DFT results

hydroxylated (001) face of monoclinic-phase HfO2 bearing 7.6 bridging OH groups per square nanometer, surface Hf atom (bonded to 6 O, and to O of the adsorbate; 1.1 Å below the adsorbate-free surface's top heavy atom) beside intact adsorbed MeOH, at a coverage of 0.95/nm² by HSE06 ΔSCF on r²SCAN+rVV10 geometries (remark: its lab check passed, but had no case like this; its calibration, in a metal, may not carry over; less sure for a transition metal in a compound) -> core-level Hf 4f7/2 binding energy (from the vacuum level of the adsorbate-free surface, calibrated to one measured line) 21.45 eV